{"compound": "m-hafnia", "system": "yttrium-on-hafnium substitution, charge +1, spin 1, about C1 symmetry, nucleus: O with 2 Hf at 2.14 to 2.17 Å and 1 Y at 2.36 Å, with the most spin", "method": "PBEsol on HSE06 geometries", "remark": "a lower, rearranged state exists", "¹⁷O isotropic hyperfine coupling constant [MHz]": -9.59, "axial component of the ¹⁷O hyperfine tensor, (A∥ − A_iso)/2 [MHz]": -37.6, "eQV_zz/h at the ¹⁷O nucleus [MHz]": -8.46, "site spin magnetisation (Voronoi-cell integration) [electrons]": 0.512}
{"compound": "α-quartz silica", "space_group": "#154", "system": "copper interstitial adjacent to a nitrogen-on-oxygen substitution, charge +1, spin 1/2, about C1 symmetry, nucleus: O with 2 Si at 1.63 to 1.67 Å and 1 Cu at 2.31 Å, 2.31 Å from the atom with the most spin", "method": "r2SCAN on HSE06 geometries", "remark": "in a test radical the isotropic part was over 25% off the all-electron value", "¹⁷O isotropic hyperfine coupling constant [MHz]": -28.9, "axial component of the ¹⁷O hyperfine tensor, (A∥ − A_iso)/2 [MHz]": -8.13}